First-principles data

formula; system; functional; remark; result
Al-doped Σ3 (111)[1-10] coherent twin grain boundary of fcc Cu; on Cu sites, solute coverage 6.02 atoms/nm²; LAK + Landauer transport; "the same calculation in r2SCAN missed its lab check on pure metals' clean boundaries; the solute hardly binds there; the solute's site lies off the boundary plane; may not be converged"; "solute-induced increase in specific grain boundary resistance 0.0732 fΩ m²; AR 0.0989 fΩ m²; mean electron reflectivity 9.93 %; area-normalized Landauer conductance 1.004 ×10¹⁵ S/m²"
clean TiN(100); "reaction MoO2Cl2 → MoO2Cl* + Cl* at a full inhibitor layer of thiophene (bound by thiophene → C4H3S* + ½ H2; 3.9 per nm²), less one molecule per cell,, A = 1.78 nm² per cell"; optB88-vdW//r²SCAN+rVV10; "not checked against measurements; its electronic state is in doubt; the inhibitors move aside, over an unknown barrier"; "saddle-point energy relative to the isolated reactants -3.18 eV; activation energy Ea referenced to the adsorbed state 0.76 eV; change in transition-state energy due to the inhibitor (inhibited − uninhibited, most favorable site on each) 0.30 eV; ΔEr for forming the adsorbed products from the non-interacting reactants -3.54 eV"